Simulation summary

r²SCAN+rVV10 gives Pd_6 on single-layer MoTe2 (lowest form found, unreacted with the surface) (remark: this method missed its lab check) an island binding energy per atom with respect to well-separated adatoms (> 0 if bound) of 0.23 eV, a dissociation energy for loss of one atom as an isolated adatom of 0.36 eV and a cohesive energy per atom of the adsorbed cluster, including its bonding to the surface, vs. free atoms (positive = bound) of 3.10 eV.